dried amorphous SiO2 surface with strained, exposed Si and a free OH density of 1.4 nm⁻², surface Si atom (bonded to 3 O, and to F of the adsorbate; 1.5 Å below the adsorbate-free surface's top heavy atom) beside reacted HfF4 (split into F2Hf (on O) and 2 × F (on Si)), adsorbed at a surface density of 0.69 × 10¹⁴ per cm² / r2SCAN+rVV10 (remark: one small patch, and a learned potential made the glass; the surface is metastable, as it has a lower form; other products may be lower) / distance from Si to its nearest bonded O neighbour: 1.62 Å / Si-O bond length (max): 1.65 Å / distance from surface Si to the bonded F atom of the adsorbate: 1.58 Å